Computed values

La-Al compound LaAl (space group Cmcm, no. 63), (310)-oriented surface; r²SCAN; work function: 3.26 eV
Ni-Cd compound NiCd3 (space group P42/mnm, no. 136), (221)-oriented surface, NSP calculation; r²SCAN; work function: 4.08 eV
Sc-Ni-In compound Sc6Ni2In (space group Immm, no. 71), (111)-oriented surface, NSP calculation; r²SCAN; work function: 3.63 eV
D011 nickel trialuminide, (100)-oriented surface, NSP calculation; r²SCAN; work function: 4.30 eV
V-Mn-Al compound V2Mn4Al3 (space group P-3m1, no. 164), (01-11)-oriented surface; r²SCAN; work function: 3.88 eV
Ti4C3O (space group R-3m, no. 166), (01-15)-oriented surface; r²SCAN; work function: 3.70 eV
zirconium copper germanide Zr2CuGe4 (space group Amm2, no. 38), (100)-oriented surface; r²SCAN; work function: 4.21 eV
V-Pt compound V5Pt (space group C2/m, no. 12), (101)-oriented surface; r²SCAN; work function: 4.65 eV
Y-Ni-Pb compound Y12Ni6Pb (space group Im-3, no. 204), (110)-oriented surface, NSP calculation; PBEsol; work function: 3.51 eV
Na-Pb compound Na13Pb2 (space group P-1, no. 2), (131)-oriented surface; r²SCAN; work function: 2.68 eV
Ti-Fe-Pt compound TiFePt2 (space group I4/mmm, no. 139), (213)-oriented surface; r²SCAN; work function: 4.23 eV
L12 Ni3Fe, (111)-oriented surface; r²SCAN; work function: 5.05 eV
Ti2NbZn (space group P4/mmm), (102) surface; r²SCAN; work function: 4.16 eV
Ag-Au-In compound Ag2Au2In (space group C2/c, no. 15), (11-3)-oriented surface; r²SCAN; work function: 4.53 eV
Mn-Fe-Ga compound MnFe4Ga (space group P-3m1, no. 164), (01-11)-oriented surface; r²SCAN; work function: 3.92 eV
Th-Sc compound ThSc2 (space group R-3m, no. 166), (10-14)-oriented surface; r²SCAN; work function: 3.40 eV
titanium oxide Ti8O13 (space group C2/m, no. 12), (205)-oriented surface; r²SCAN; work function: 3.24 eV
scandium iron rhodium boride Sc2FeRh5B2 (space group P4/mbm, no. 127), (311)-oriented surface; r²SCAN; work function: 4.22 eV
Heusler FeCo2Si, (210)-oriented surface; r²SCAN; work function: 4.45 eV
gadolinium cobalt carbide GdCoC (space group P42/mmc, no. 131), (100)-oriented surface; r²SCAN; work function: 2.60 eV
cesium potassium mercury fluoride Cs4KHg3F12 (space group Im-3m, no. 229), (210)-oriented surface; r²SCAN; work function: 5.75 eV
hexagonal InSc3 (space group P63/mmc, no. 194), (30-31)-oriented surface; r²SCAN; work function: 3.66 eV
Th2B2C3 (space group C2/m, no. 12), (111)-oriented surface; r²SCAN; work function: 2.85 eV
Mn-Zn-Ga compound Mn5ZnGa4 (space group P4/mmm, no. 123), (110)-oriented surface; r²SCAN; work function: 4.42 eV